Simulation summary

According to HSE, Al2 B3 Ga2 P7 (I-4m2, no. 119) has a calculated lowest direct bandgap of 1.496 eV.
According to PET-OMat-S (machine-learned potential), Fe2Ni2Al (R-3m) has a C44 of 50.71 GPa, a Hill-averaged Poisson ratio of 0.378, a longitudinal sound speed in the polycrystalline material of 5.651 km s⁻¹, a polycrystalline shear wave velocity of 2.501 km s⁻¹ and a Debye temperature Θ_D from the average sound velocity of 370.6 K.